DFT results

Crystal & Symmetry & Theory & V/N [A^3/atom] \\
\hline
monoclinic Co2Fe4Ni3 & C2/m & DFT (PBEsol) & 10.7 \\